Computed values

zinc(II) sulfide (ZnS) (P42/mnm, tetragonal), (301) facet by r2SCAN → surface energy 0.45 J/m²